DFT results

Task: estimate the DFT (PBE) result for the Sb<sub>Mo</sub> defect in trigonal WMoN<sub>2</sub> (No. 156) (25% Sb) (remark: doubtful: the average over energy may be far from the value at the Fermi level itself, and can even change the other way).
Answer: DOS within ~0.4 eV of E<sub>F</sub> 0.557 states/eV per atom

Q: What does DFT (PBE) give for C substituting for N in GaAlNAs (Pmm2) (25% C)?
A: The DOS within ~0.4 eV of E<sub>F</sub> is 0.180 states/eV per atom.

Q: What does optB88-vdW give for the neutral P<sub>As</sub> defect in trigonal In<sub>2</sub>AlP<sub>2</sub>As (No. 164) (24-atom cell)?
A: The DOS within ~0.4 eV of E<sub>F</sub> is 0.398 states/eV per atom.

Task: estimate the rSCAN result for orthorhombic WMoPt<sub>2</sub> (No. 25).
Answer: DOS within ~0.4 eV of E<sub>F</sub> 0.597 states/eV per atom, G<sub>Hill</sub> 153.2 GPa, Young's modulus (Voigt–Reuss–Hill average) 394.9 GPa and ν (Hill average) 0.288

Q: What does LAK give for monoclinic AuPd<sub>3</sub>In (No. 8)?
A: The DOS within ~0.4 eV of E<sub>F</sub> is 0.502 states/eV per atom.

Task: estimate the MS2 result for tetragonal Ba<sub>2</sub>SrCaNb<sub>4</sub>O<sub>12</sub> (No. 139).
Answer: DOS within ~0.4 eV of E<sub>F</sub> 0.246 states/eV per atom

Q: What does DFT (PBEsol) give for hexagonal TiNbMn<sub>4</sub> (No. 186)?
A: The DOS within ~0.4 eV of E<sub>F</sub> is 1.350 states/eV per atom.

Q: What does DFT (PBE) give for the Ga<sub>Si</sub> defect in rhombohedral WSiC<sub>2</sub> (No. 160) (14.3% Ga)?
A: The DOS within ~0.4 eV of E<sub>F</sub> is 0.383 states/eV per atom.